Simulation summary

We ran LDA on PdPtAgGa (I4/mmm) (remark: doubtful: it includes the strain energy of another functional's geometry) and found that its energy of mixing from Pt2AgGa and Pd2AgGa in the P4/mmm structure is -12.69 meV/atom.